Computed values

β-Si3N4(0001) with 6.0 F and 6.0 NH per nm² and adsorbed HfCl4, coverage 0.67 per nm², intact
functional: rev-vdW-DF2//r2SCAN+rVV10
remark: not checked against measurements
adsorption energy, defined as E(adsorbate/surface) − E(surface) − E(free adsorbate): -0.49 eV

nitrogen adatom on fluorine-precovered iridium (111) (13.6 × 10¹⁴ F atoms/cm²), 1.03 nm² cell
functional: r2SCAN+rVV10//rev-vdW-DF2
remark: the same calculation in rev-vdW-DF2 missed its lab check on clean surfaces
formation energy with NH3(g) and H2(g) as reference states: 1.72 eV
adsorption energy difference from the bare surface (positive if weaker): 1.20 eV

gaseous Ti(MeCp)Br3, name: tribromo(methylcyclopentadienyl)titanium
functional: ωB97M-V without VV10//ωB97X-D3(BJ)
total dipole moment: 4.94 D

gaseous MoCp(OH)2, name: (cyclopentadienyl)dihydroxomolybdenum
functional: r2SCAN-D4//ωB97X-D3(BJ)
remark: not checked against measurements
VDE of the anion: 0.90 eV

organosilicate glass (SiCOH) with one methyl group to each Si (modelled as Si22C22O33H66), reaction Si-O + H2 → Si-H + H-O of one molecule with one Si-O bond, at one 1.64 Å bond picked for a low transition state, with the attacked Si bonded to 2 O and 2 C, and the leaving O to 2 Si at an angle of 137° to the bond
functional: transition-state theory on r2SCAN+rVV10
remark: not checked against measurements; the glass is a bond-switching model; no tunnelling or back reaction
log10(A/s⁻¹) at 25 °C (ZPE term included in A): 10.9
log10 rate coefficient (s⁻¹, molecule already at the bond, 400 °C): -7.7
log10 of the rate in s⁻¹, normalized per bond, at the equilibrium gas loading for 1 bar and 400 °C: -12.3
log10(A/s⁻¹) at 400 °C (ZPE term included in A): 10.8
log10 rate coefficient (s⁻¹, molecule already at the bond, 900 °C): 0.0
log10 of the rate in s⁻¹, normalized per bond, at the equilibrium gas loading for 1 bar and 900 °C: -4.2

rock-salt LuS in Fm-3m, r2SCAN structure
functional: r2SCAN + spin-orbit coupling + Boltzmann transport with a constant mean free path
remark: the same calculation in r2SCAN missed its lab check
apparent carrier conc. n_Hall at 295 K (from magnitude of avg. RH): 3.40 ×10²² cm⁻³
carrier Hall mobility normalised to a mean free path of 1 nm at 295 K: 1.93 cm²/(V s)

a-SiO2 slab with 4.1 surface OH per nm², reaction O-H* + MoF6 → O-MoF5* + HF at a full inhibitor layer of bis(dimethylamino)dimethylsilane (bound by SiMe2(NMe2)2 + H* → SiC4H12N* + C2H7N; 2.1 per nm²), 1.45 nm² cell, gas at 10 Pa
functional: transition-state theory on rev-vdW-DF2//r2SCAN+rVV10
remark: not checked against measurements; one patch of a glass that a learned potential made; the slab has a lower form; with estimated vibrations
log10(r_net / s⁻¹) per site at 250 °C, competing reactions neglected: -8.8
log10(r_net / s⁻¹) per site at 400 °C, competing reactions neglected: -7.0
log10(r_net / s⁻¹) per site at 550 °C, competing reactions neglected: -5.8

adsorbed Mo(C6H6)2 on Mo(110) with preadsorbed O at 11.4 atoms/nm², 1.75 nm² cell
functional: rev-vdW-DF2
remark: includes a transfer of charge that depends on the cell, and is probably overstated; the layer has a lower arrangement that the search missed
total net Bader charge summed over the adsorbate atoms: 0.80 e
work function shift upon adsorption: -2.19 eV
highest-frequency harmonic mode of the adsorbate: 3117 cm-1

Ti(C2H5)Br3 on the Al-terminated (110) surface of Al3Ti
functional: optB88-vdW//rev-vdW-DF2
remark: the same calculation in rev-vdW-DF2 missed its lab check
E_form using solid Ti and HBr, CH4 and H2 gases as references: -4.77 eV

a-In-Zn-O (cation ratio In:Zn = 1:5), Zn atom (bonded to 4 O; 3.92 Å from the defect) at an O vacancy (charge 0; the missing O was bonded to 4 Zn; nearest metals Zn at 1.4 Å, Zn at 1.7 Å, Zn at 2.1 Å, Zn at 2.5 Å and Zn at 3.6 Å)
functional: r2SCAN
remark: such values missed their lab check; a learned potential made the glass
⁶⁷Zn NMR quadrupolar coupling parameter C_Q: -23.3 MHz
EFG asymmetry parameter η: 0.54

amorphous mixed oxide of indium, gallium and zinc in the atomic proportions 4:2:3, O atom (bonded to 2 In and 1 Ga; to 3 In and 1 Ga without the defect; 3.71 Å from the defect) at interstitial H (charge +1; as a hydroxyl; nearest metals Zn at 2.4 Å, In at 2.5 Å, Zn at 2.6 Å, In at 2.7 Å and Ga at 3.0 Å)
functional: HSE06 on r2SCAN geometries
remark: such values missed their lab check; a learned potential made the glass
oxygen-17 quadrupolar coupling C_Q: 4.26 MHz

gas-phase reaction Si(CH2tBu)(NMe2)3 → Si(NMe2)3 + CH2tBu
functional: CCSD(T)//PBE0-D3(BJ)
BDE at 298 K: 369.7 kJ mol⁻¹

InAs (F-43m) with Be on 6.25% of the In sites (1.1×10²¹ cm⁻³), periodic array of neutral dopants, at the undoped r2SCAN+rVV10 lattice, no spin-orbit coupling
functional: HSE06 on r2SCAN geometries
remark: not checked against measurements
rms hole–impurity matrix element times supercell volume at momentum transfer 0.73 Å⁻¹, 0.26 eV from the band edge: 12 eV Å³

MgGa in I41/a, r2SCAN structure
functional: LAK + Boltzmann transport with a constant mean free path
remark: the same calculation in r2SCAN missed its lab check
normal Hall coefficient at 295 K (low field along a, negative for n-type conduction): 1.43 ×10⁻¹⁰ m³/C
RH (ordinary, B → 0, B ∥ c, T = 295 K, negative if electron-like): 2.67 ×10⁻¹⁰ m³/C
direction-averaged ordinary low-field Hall coefficient RH at 295 K (negative for electrons): 1.84 ×10⁻¹⁰ m³/C

WSi2 in I4/mmm, C11b structure, in compression along [110], other stresses relaxed
functional: r2SCAN
remark: past the first instability in r2SCAN
transverse strain along [001] at 16% compressive strain: 6.6 %
transverse strain along [001] at 17.4% compressive strain: 8.7 %
transverse strain along [001] at 18% compressive strain: 9.6 %
transverse strain along [001] at 19% compressive strain: 11.3 %
transverse strain along [001] at 20% compressive strain: 13.9 %

Si3N4 on Si(001), Si atom (bonded to 4 N at 1.66 to 1.78 Å; 3.4 Å into the amorphous Si3N4 from the interface) in a stack
functional: r2SCAN ΔSCF on HSE06 geometries
remark: atoms' shifts narrowly missed their lab check; one small model of the interface; the frozen core made Si's shifts 12% too large in test molecules; includes this model's interface dipole
Si 2p XPS peak shift towards higher binding energy from the average position inside the elemental silicon: 2.20 eV

aqueous-phase silicon–nitrogen bond scission by two HF in silicon nitride modeled as the Si(NH2)3-NHSiH3 cluster, 3 further explicit waters, etchant at 1 mol/L, its parts already together, associative path
functional: r2SCAN-D4/SMD//B3LYP-D4
remark: this method missed its lab check
complexation free energy at 25 °C (reactant complex minus separated reactants): -17.0 kJ mol⁻¹
first transition-state free energy referenced to the reactants at infinite separation (silicon–fluorine bond formation, 25 °C): 5.8 kJ mol⁻¹
relative free energy ΔG of the adduct IM1 at 25 °C (separated reactants taken as zero): -56.1 kJ mol⁻¹
TS2 free energy vs. free reactants (2 H transfers, 25 °C): -57.1 kJ mol⁻¹
ΔG(separated reactants → adduct Int2) at 25 °C: -85.2 kJ mol⁻¹
Gibbs free energy of TS3 (Si-F bond formation) relative to the separated reactants at 25 °C: -60.4 kJ mol⁻¹

amorphous mixed oxide of indium, gallium and zinc in the atomic proportions 3:1:1, O atom (bonded to 4 In; 3.11 Å from the defect) at an O vacancy holding one H (charge +1; as H on metal; the missing O was bonded to 1 In and 3 Zn; nearest metals In at 2.0 Å, Zn at 2.1 Å, Zn at 2.2 Å, Zn at 2.7 Å and Zn at 3.2 Å)
functional: LAK on r2SCAN geometries
remark: such values missed their lab check; a learned potential made the glass; the sign means little, as η is near 1
oxygen-17 quadrupolar coupling C_Q: 2.38 MHz

amorphous mixed oxide of indium, gallium and zinc in the atomic proportions 1:3:2, Ga atom (bonded to 4 O; 3.67 Å from the defect) at an O vacancy holding one H (charge +1; as H on metal; the missing O was bonded to 2 In, 1 Ga and 1 Zn; nearest metals In at 2.1 Å, In at 2.2 Å, Ga at 2.2 Å, Zn at 2.6 Å and Zn at 3.6 Å)
functional: HSE06 on r2SCAN geometries
remark: such values missed their lab check; a learned potential made the glass
⁷¹Ga QCC (C_Q): 11.6 MHz

wurtzite-type Al0.67Sc0.33N with lanthanum substituted on 16.7% of the cation sites, (0001) film at -1% biaxial strain, one quasi-random Al24Sc16La8N48 cell, lowest unconstrained path found for polarization reversal in 48 formula units
functional: HSE06 on r2SCAN+rVV10 geometries
theoretical VBM–CBM gap (at the transition state): 3.35 eV

tetragonal Ge1 Si3 in P-4m2, Ca substitutional on Si, an ordered alloy, on the 2g site with 2 Si + 2 Ge neighbours at a mean 2.38 Å
functional: HSE06
remark: may be too deep; a charge may not be stable; this method missed its lab check
(2−/−) charge transition level above the VBM: 0.75 eV
(2−/−) charge transition level below the CBM: 0.17 eV

monoclinic (P21/c) Hf0.5Zr0.5O2 with Y on 12.5% of the cation sites and compensating vacancies on 3.12% of the O sites, clamped to the polar phase's (001) plane at +2% biaxial strain, in its own lowest orientation, one quasi-random Hf14Zr14Y4O62 cell
functional: PBEsol
remark: not checked against measurements
min(apc, bpc, cpc): 5.168 angstrom
intermediate pseudocubic lattice constant: 5.174 angstrom
largest pseudocubic lattice parameter: 5.350 angstrom

tetragonal Mg1 Ru2 Sc3 in P4/mmm
functional: RPBE
remark: not checked against measurements
ρ₀λ product along a (constant mean free path approximation): 13.2 ×10⁻¹⁶ Ω m²
(ρ₀λ)_c, constant mean free path: 11.0 ×10⁻¹⁶ Ω m²
directionally averaged resistivity–mean free path product, constant-λ approximation: 12.4 ×10⁻¹⁶ Ω m²

O vacancy with added N near the amorphous Al2O3/amorphous InGaZn4O7 interface, 1.9 Å into the amorphous Al2O3 from interface 1
functional: HSE06
remark: one site in one model; shallow levels aren't counted; includes a wider rearrangement of the stack
stable charge state q at EF = EV (amorphous InGaZn4O7): 4 e
equilibrium defect charge in the n-type limit, EF = EC of amorphous InGaZn4O7: -1 e